First-principles data

crystal  system  functional  average bond length for the stretching mode [Å]
alpha-cristobalite SiO2 (101) surface carrying 4.9 × 10¹⁴ single silanols/cm²  band of the Si-O stretch of OH bonded to Si (mixed with the motion of the slab's own bonds; bend of OH bonded to Si; one mode per cell) at the reacting site before the step O-Hf(C5H5)(NMe2)(OH)* + H2O → O-Hf(C5H5)(OH)2* + HNMe2 (earlier: HfCp(NMe2)3 binds at O-H and loses NMe2 as HNMe2, then H2O replaces the grafted group's NMe2 with OH, releasing HNMe2), computational cell 1.6 nm² in area  rev-vdW-DF2  1.644